Calculated properties

Task: estimate the r2SCAN meta-GGA result for the (1 0 0) orthorhombic BaH₂TeO₂F₄ surface in Pmn2₁ (film 16.4 angstroms in thickness).
Answer: electron affinity (EA) 1.80 eV

Task: estimate the r2SCAN meta-GGA result for trigonal Al₇InP₈ in P3̄m1.
Answer: V/N 16.6 Å3/atom

Q: What does DFT (PBEsol) give for Li4Al2GaBSe8 in C2 (remark: doubtful: it relaxed to a cell whose proportions differ from the given one's by over 8%)?
A: The hole effective mass (harmonic mean over directions) is 0.493 m_e and the enthalpy of mixing ΔH_mix from the I4̄ end members Li₂AlBSe₄ and Li₂AlGaSe₄ is 8.221 meV/atom.

Task: estimate the HSE06 hybrid DFT result for a Sc_Zr center in cubic ZrNbCo₄ in F4̄3m (site fraction 1/4).
Answer: density of states within about 0.4 eV of the Fermi energy 0.557 states/eV per atom, spin polarization P close to the Fermi level 33.85 %, net spin magnetisation per cell 21.31 μ_B and largest atomic spin magnetic moment 1.885 μ_B

Q: What does DFT (PBEsol) give for a 2D slab of SnZnSeTe (remark: doubtful)?
A: The electron affinity (EA) is 4.68 eV.

Q: What does r2SCAN+SOC give for a Cd_Cu center in tetragonal RbCu₄Se₃ in P4/mmm (site fraction 1/16) (remark: doubtful: it includes the strain energy of another functional's geometry)?
A: The energy of substitution is -0.42 eV.

Q: What does DD-RSH-CAM give for rhombohedral La₃SO₃ in R3̄?
A: The theoretical maximum gap around the Fermi energy is 3.043 eV and the theoretical energy gap between occupied and unoccupied states is 1.072 eV.

Q: What does HSE06 hybrid DFT give for Sr7CaSb2As2 in Immm (close pair) (remark: doubtful: it includes the strain energy of another functional's geometry)?
A: The defect–defect interaction energy (negative if attractive) is -0.021 eV.

Q: What does DFT (PBEsol) give for the (1 0 0) tetragonal Cs₂TeCl₄Br₂ surface in I4/mmm (film 11.3 angstroms in thickness)?
A: The electron affinity (EA) is 3.97 eV.

Task: estimate the DFT (PBEsol) result for a (3 1 1)-oriented surface of cubic copper germanide (Cu₃Ge) in Pm3̄m (film 5.5 angstroms in thickness).
Answer: surface formation energy 1.42 J m-2

Q: What does r2SCAN meta-GGA give for tetragonal Ba₃EuTi₄O₁₀ in I4/mmm?
A: The formation energy from the elements is -3.14 eV per atom.

Q: What does r2SCAN meta-GGA give for a Sb_As center (8-fold site) in monoclinic tungsten diarsenide (WAs₂) in C2/m (site fraction 1/24)?
A: The energy of substitution is 0.73 eV.

Q: What does DFT-LDA give for a neutral Rh vacancy in RhF3 in Fd-3m (32-atom cell)?
A: The net spin magnetisation per cell is 2.993 μ_B and the largest atomic spin magnetic moment is 0.677 μ_B.

Q: What does rVV10 give for Ca substituting for Sr in SrBi2O4 in C2/m (1 in 4) (remark: doubtful: the cell isn't fully relaxed)?
A: The energy of substitution is 0.09 eV.

Q: What does HSE06 hybrid DFT give for a Co_Rh center in rhombohedral BiRhF₆ in R3̄ (site fraction 1/4) (remark: doubtful: it includes the strain energy of another functional's geometry)?
A: The energy of substitution is -1.53 eV.

Task: estimate the PET-OMat-S (machine-learned potential) result for monoclinic LaIn₂BiSe₄ in P2/m.
Answer: formation energy from the elements -0.87 eV per atom

Task: estimate the r2SCAN meta-GGA result for a thin film exposing the (100) face of Hf₂Co₂In (thickness ≈ 7 Å, indices referred to the ordered cell).
Answer: E_vac − EF 3.75 eV

Q: What does r2SCAN meta-GGA give for the (1 1 0) tetragonal Fe₅PtPdNi₃ surface in P4mm (film 7.3 angstroms in thickness)?
A: The density of states within about 0.2 eV of the Fermi energy is 0.857 states/eV per atom, the spin polarization P close to the Fermi level is -67.53 % and the largest atomic spin magnetic moment is 3.309 μ_B.

Task: estimate the PBEsol+DMFT result for tetragonal La₂MnRh₃Sb₄ in P4̄m2.
Answer: largest persistent d-electron local moment in the paramagnet 3.354 μ_B and largest unscreened (instantaneous) d-shell local moment 3.530 μ_B

Q: What does PBEsol+DMFT give for a Si_Ge center in tetragonal nickel germanate (Ni₂GeO₄) in I4₁/amd (site fraction 1/4)?
A: The largest persistent d-electron local moment in the paramagnet is 1.874 μ_B and the largest unscreened (instantaneous) d-shell local moment is 1.907 μ_B.

Q: What does WC give for the (1 1 0) monoclinic Pd₂NiAu₃Sn₆ surface in C2/m (film 8.1 angstroms in thickness) (remark: doubtful: it includes the strain energy of another functional's geometry)?
A: The surface formation energy is 1.11 J m-2.

Task: estimate the HLE16 result for the (0 0 1) monoclinic Tl₂ReCl₂Br₄ surface in C2/m (film 11.8 angstroms in thickness) (remark: not the ground state).
Answer: ionisation energy 7.92 eV

Task: estimate the PET-OMat-S (machine-learned potential) result for a V_Ge⁰ center in monoclinic SnSi₃C₂Ge₂ in C2 (32-atom supercell, elemental reference states).
Answer: defect formation energy 2.02 eV

In experiments on GaAs (cubic, F-43m), the band gap is 1.42 eV (direct).
Q: What does LMBJ give for GaAs in P42/mnm?
A: The theoretical maximum gap around the Fermi energy is 1.450 eV and the theoretical energy gap between occupied and unoccupied states is 1.450 eV.